DFT results

With PBEsol (partly with r²SCAN force constants) + T-matrix and Boltzmann transport, we obtain for the O vacancy in GaInO4Zn [No. 160] (ordered structure, O site coordinated by 3 Ga and 1 Zn, +2 charge state, electron-phonon scattering neglected, defect concentration 1×10²⁰ cm⁻³, directionally averaged) (remark: the same calculation in r2SCAN missed its lab check on dopants that give free carriers; the defect's scattering is probably a little low; the change in the bonds probably reaches beyond the atoms calculated; the real, disordered material conducts heat much less well; a lower structure may have been missed; this charge state may not be the stable one) a lattice thermal conductivity at 200 K of 29.5 W/(m K), a lattice thermal conductivity at 400 K of 13.7 W/(m K) and a lattice thermal conductivity at 600 K of 8.95 W/(m K). With scalar-relativistic r²SCAN, we obtain for the Fe + Kr system (two neutral atoms in free space) (lowest-energy spin-unrestricted solution found) a net number of unpaired spins (2 Å apart) of 4, a net number of unpaired spins (2.2 Å apart) of 4, a net number of unpaired spins (2.4 Å apart) of 4, a net number of unpaired spins (2.6 Å apart) of 4, a net number of unpaired spins (2.8 Å apart) of 4 and a net number of unpaired spins (3 Å apart) of 4. Calculations on the reaction Si2H6 → SiH2(SiH3)* + H* (opening one of the surface's Si-Ge bonds) on Si0.5Ge0.5(100)-(2×1), with one Cl on each dimer atom (1.22 nm² cell, gas at 10 Pa) with transition-state theory on optB88-vdW//r²SCAN+rVV10 (remark: r2SCAN+rVV10 missed its lab check on sticking probabilities; a lower path may exist; a lower, reacted state exists; one random arrangement of the alloy; the product can fall back, so it assumes a further step that takes 1 s; with estimated vibrations) yield a log10 of the net rate per site in s⁻¹, ignoring competing reactions (150 °C) of -17.1, a log10 of the net rate per site in s⁻¹, ignoring competing reactions (250 °C) of -14.5, a log10 of the net rate per site in s⁻¹, ignoring competing reactions (350 °C) of -14.2 and a log10 of the net rate per site in s⁻¹, ignoring competing reactions (450 °C) of -14.0. Calculations on a free-standing (111) film of 5 cation layers cut from polar orthorhombic (Pca21) ZrO2 (polar axis c, with 1 × (Cl⁻ added on the positive face and H⁺ added on the negative face) per 46 Å² cell) with PBEsol on r²SCAN+rVV10 geometries (remark: not checked against measurements) yield a surface energy (mean of both faces, relative to the crystal and free HCl at 0 K) of 0.87 J/m², an energy relative to the bulk monoclinic (P21/c) phase and free HCl at 0 K of 300.8 meV per cation, an energy of the crystal that it was cut from relative to the bulk monoclinic (P21/c) phase of 52.3 meV per cation and an energy change from the bare film (per pair of charges put on the faces, taking up HCl, negative if favorable) of -2.406 eV. Calculations on Hf2PdSb3 [No. 115] (r²SCAN geometry) with r²SCAN + SOC yield a mean Fermi velocity of 6.25 ×10⁵ m/s. With a collision-limit estimate on CCSD(T)//PBE0-D3(BJ), we obtain for the gas-phase reaction GaMe3(SMe2) → GaMe3 + Me2S (remark: not checked against measurements; at the collision or kT/h limit) a log10 of an upper bound on the high-pressure rate constant in s⁻¹ (400 °C) of 13.1. Calculations on the Cl + Bi system (two neutral atoms in free space) (vs. Ecm, classical scattering on the repulsive part of V(r), lowest state found) with scalar-relativistic LDA (remark: not checked against measurements) yield a momentum-transfer cross section (at 100 eV) of 4.76 Å², a momentum-transfer cross section (at 300 eV) of 2.90 Å², a momentum-transfer cross section (at 1000 eV) of 1.54 Å² and a momentum-transfer cross section (at 3000 eV) of 0.784 Å². With PBEsol, we obtain for the Σ5 (430)/(100)[001] asymmetric tilt grain boundary in diamond-cubic Si (remark: from thin grains and few k-points, so it can be tenths of an eV off) a highest occupied level relative to the bulk valence band maximum of -0.07 eV and a lowest empty level relative to the bulk conduction band minimum of 0.08 eV. Calculations on gaseous MoF4Cl2 (name: dichlorotetrafluoromolybdenum) with ωB97M-V//ωB97X-D3(BJ) yield a Mo 4d share of the extra electron's orbital in the relaxed anion of 60 %, a Cl 3p share of the extra electron's orbital in the relaxed anion of 19 %, a F 2p share of the extra electron's orbital in the relaxed anion of 16 %, a share of the extra electron's orbital in the relaxed anion that lies outside the free atoms' occupied shells of 5 % and a root-mean-square radius of the extra electron's orbital in the relaxed anion of 1.6 Å. With r²SCAN+rVV10, we obtain for Pca2₁ ZrO2 with 25% Sn on the cation sites (zero stress, one Zr24Sn8O64 special quasirandom structure (SQS)) a mean static permittivity (at fixed strain) of 25.1, a static permittivity along the long axis a (at fixed strain) of 18.7, a static permittivity along b (at fixed strain) of 25.8 and a static permittivity along the polar axis c (at fixed strain) of 30.8. With harmonic transition-state theory on rev-vdW-DF2, we obtain for the reaction Ru(chd)(CO)* → Ru(chd)* + CO* on Al-terminated RuAl(100) (chd: 1,3-cyclohexadiene) (remark: this method missed its lab check on barriers; the saddle has no imaginary mode on a rigid slab) a log10 of the forward rate constant in s⁻¹ (200 °C) of -4.6, a log10 of the forward rate constant in s⁻¹ (300 °C) of -1.6, a log10 of the forward rate constant in s⁻¹ (400 °C) of 0.4 and a log10 of the backward rate constant in s⁻¹ (300 °C, per site at unit coverages) of 7.4. With r²SCAN on r²SCAN+rVV10 geometries, we obtain for a Cl atom (bonded to In; Cl-In 2.36 Å) of intact adsorbed InCl3 on non-crystalline Al2O3 carrying 7.2 OH per nm² of surface (coverage 0.90 × 10¹⁴ cm⁻²) (remark: one small patch, and a learned potential made the glass; the surface is metastable, as it has a lower form; a bond of the surface opens) a Bader charge of Cl (ground state) of -0.60 e, a Bader charge of Cl (with the core hole, counting its charge) of 0.10 e and an adsorbate's gain of Bader electrons with the core hole (which overstates the charge transfer) of 0.16. With r²SCAN ΔSCF on r²SCAN+rVV10 geometries, we obtain for a surface Ru atom (bonded to H and 9 Ru; level with the adsorbate-free surface's top heavy atom; one of 3 alike) beside the adsorbed product of the step N2H4 → NHNH2* + H* (N2H4 dissociates at a bond to H) on bare Ru(0001) slab (coverage 0.99 × 10¹⁴ cm⁻²) (remark: the product may have lower forms) a core-level Ru 3d5/2 binding energy (from the Fermi level, calibrated to one measured line) of 279.69 eV, a core-level Ru 3d5/2 binding-energy shift (relative to the substrate's own line) of -0.30 eV, an initial-state part of the Ru 3d5/2 shift (relative to the substrate's own line) of -0.23 eV and a final-state (screening) part of the Ru 3d5/2 shift (relative to the substrate's own line) of -0.07 eV. With r2SCAN, we obtain for magnesium- and titanium-codoped wurtzite AlN, with 8.33% and 8.33% of cation sites occupied, respectively (film orientation (0001), biaxial strain -3%, one Al40Mg4Ti4N48 SQS, switching path: uniform, via layered hexagonal) (remark: the same calculation in r2SCAN+rVV10 missed its lab check; real films switch at far lower fields) an intrinsic coercive field from the path's steepest slope (forward) of 44.5 MV/cm and an intrinsic coercive field from the path's steepest slope (backward) of 43.4 MV/cm. With r2SCAN, we obtain for an O vacancy holding one H in amorphous In-Zn oxide (In:Zn = 1:2) (charge -1, with H bonded to In at 1.79 Å, In at 2.16 Å, In at 2.44 Å, and 2.60 Å from the nearest O) (remark: a learned potential made the glass; this method's wavenumbers just missed their lab check) a highest harmonic wavenumber of H of 1564 cm-1 and a Bader charge of H of -0.47 e. Calculations on a Se vacancy with added H near the interface of amorphous HfO2 on monolayer WSe2 (1.6 Å from interface 1 in monolayer WSe2) with HSE06+D3(BJ) (remark: one site in one model; this method missed its lab check) yield an isotropic W-183 hyperfine coupling of the atom with the most spin (charge state -2) of -43.1 MHz.